First-principles data

RbF·H2O (Pnma), p-type conduction by HSE06 + spin-orbit coupling (remark: The holes are so heavy that they may hop rather than move in bands, which the calculation assumes) -> max. power factor/τ (T = 300 K) 6.6 ×10¹⁰ W/(m K² s), max. power factor/τ (T = 600 K) 6.5 ×10¹⁰ W/(m K² s), max. power factor/τ (T = 900 K) 5.5 ×10¹⁰ W/(m K² s)
F6H6O2Zr (C2/c), p-type conduction by r2SCAN + spin-orbit coupling (remark: The holes are so heavy that they may hop rather than move in bands, which the calculation assumes) -> max. power factor/τ (T = 300 K) 7.6 ×10¹⁰ W/(m K² s), max. power factor/τ (T = 600 K) 7.4 ×10¹⁰ W/(m K² s), max. power factor/τ (T = 900 K) 6.9 ×10¹⁰ W/(m K² s)
lanthanum gallium fluoride (LaGaF6) (Fm-3m), p-type conduction by HSE06 + spin-orbit coupling (remark: The holes are so heavy that they may hop rather than move in bands, which the calculation assumes) -> max. power factor/τ (T = 300 K) 19 ×10¹⁰ W/(m K² s), max. power factor/τ (T = 600 K) 22 ×10¹⁰ W/(m K² s), max. power factor/τ (T = 900 K) 24 ×10¹⁰ W/(m K² s)
α-BeCl2 (Ibam), electrons by r2SCAN + spin-orbit coupling -> max. power factor/τ (T = 300 K) 5.7 ×10¹⁰ W/(m K² s), max. power factor/τ (T = 600 K) 19 ×10¹⁰ W/(m K² s), max. power factor/τ (T = 900 K) 38 ×10¹⁰ W/(m K² s)
La3O7Sb (Cmcm), n-type carriers by r2SCAN + spin-orbit coupling -> max. power factor/τ (T = 300 K) 3.2 ×10¹⁰ W/(m K² s), max. power factor/τ (T = 600 K) 8.7 ×10¹⁰ W/(m K² s), max. power factor/τ (T = 900 K) 15 ×10¹⁰ W/(m K² s)
lanthanum copper oxyselenide (P4/nmm), n-type carriers by r2SCAN + spin-orbit coupling -> max. power factor/τ (T = 300 K) 5.1 ×10¹⁰ W/(m K² s), max. power factor/τ (T = 600 K) 12 ×10¹⁰ W/(m K² s), max. power factor/τ (T = 900 K) 28 ×10¹⁰ W/(m K² s)
orthorhombic perovskite sodium zinc fluoride, p-type conduction by r2SCAN + spin-orbit coupling -> max. power factor/τ (T = 300 K) 37 ×10¹⁰ W/(m K² s), max. power factor/τ (T = 600 K) 63 ×10¹⁰ W/(m K² s), max. power factor/τ (T = 900 K) 78 ×10¹⁰ W/(m K² s)
intermetallic Zr2Ni2InBi (I-42d), p-type conduction by r2SCAN + spin-orbit coupling (remark: The undoped crystal's own electrons and holes change the coefficient by 10 μV/K or more up to 10¹⁹ per cm³ at 600 K and up to 10²⁰ at 900 K, and the second set's often at heavier doping and lower temperature too. Those values, of which some even have their sign reversed, hang on the gap, and on giving electrons and holes the same relaxation time. HSE06 gives these bands a gap of 0.50 eV) -> max. power factor/τ (T = 300 K) 18 ×10¹⁰ W/(m K² s), max. power factor/τ (T = 600 K) 37 ×10¹⁰ W/(m K² s), max. power factor/τ (T = 900 K) 47 ×10¹⁰ W/(m K² s)
Ba4PtO6 (R-3c), electrons by r2SCAN + spin-orbit coupling -> max. power factor/τ (T = 300 K) 22 ×10¹⁰ W/(m K² s), max. power factor/τ (T = 600 K) 26 ×10¹⁰ W/(m K² s), max. power factor/τ (T = 900 K) 26 ×10¹⁰ W/(m K² s)
tellurium dioxide (C2/c), n-type carriers by r2SCAN + spin-orbit coupling -> max. power factor/τ (T = 300 K) 8.2 ×10¹⁰ W/(m K² s), max. power factor/τ (T = 600 K) 29 ×10¹⁰ W/(m K² s), max. power factor/τ (T = 900 K) 54 ×10¹⁰ W/(m K² s)
AsS2 (P-1), p-type conduction by HSE06 + spin-orbit coupling -> max. power factor/τ (T = 300 K) 25 ×10¹⁰ W/(m K² s), max. power factor/τ (T = 600 K) 52 ×10¹⁰ W/(m K² s), max. power factor/τ (T = 900 K) 70 ×10¹⁰ W/(m K² s)
AsS2Sb2 (C2/m), n-type carriers by r2SCAN + spin-orbit coupling (remark: The undoped crystal's own electrons and holes change the coefficient by 10 μV/K or more up to 10¹⁸ per cm³ at 600 K and up to 10¹⁹ at 900 K, and the second set's often at heavier doping and lower temperature too. Those values hang on the gap, and on giving electrons and holes the same relaxation time. r2SCAN usually makes a gap too narrow. HSE06 gives these bands a gap of 0.59 eV) -> max. power factor/τ (T = 300 K) 10 ×10¹⁰ W/(m K² s), max. power factor/τ (T = 600 K) 31 ×10¹⁰ W/(m K² s), max. power factor/τ (T = 900 K) 54 ×10¹⁰ W/(m K² s)